Cd<sub>2</sub>ZnCl<sub>6</sub> (cadmium zinc chloride) (C2/m), nanosheet, 2-layer slab by PBEsol+D3(BJ) (remark: doubtful) → hole effective mass (harmonic mean over directions) 1.554 mₑ
B<sub>8</sub>N<sub>4</sub>AsP<sub>3</sub> (R3m) by GFN1-xTB (tight binding) → hole effective mass (harmonic mean over directions) 0.300 mₑ, alloy formation enthalpy from the R3m parent compounds B<sub>2</sub>NP and B<sub>2</sub>NAs 19.69 meV atom⁻¹
ordered GeS<sub>0.5</sub>Se<sub>0.5</sub> (P2<sub>1</sub>/m) by DFT-PBE → hole effective mass (harmonic mean over directions) 0.480 mₑ
orthorhombic germanium monoselenide, nanosheet, 3-layer slab by rVV10 → hole effective mass (harmonic mean over directions) 0.302 mₑ
K<sub>2</sub>LiP (potassium lithium phosphide) (Cmcm) by DFT (LDA) (remark: doubtful) → hole effective mass (harmonic mean over directions) 2.590 mₑ
Hf<sub>2</sub>ZrSnO<sub>8</sub> (hafnium zirconium tin oxide) (Pm) by LAK → hole effective mass (harmonic mean over directions) 1.520 mₑ
rock-salt potassium fluoride by rSCAN (remark: doubtful) → hole effective mass (harmonic mean over directions) 2.980 mₑ
ordered InTe<sub>0.25</sub>Se<sub>0.25</sub>S<sub>0.5</sub> (Pm), nanosheet, 2-layer slab by rev-vdW-DF2 → hole effective mass (harmonic mean over directions) 2.487 mₑ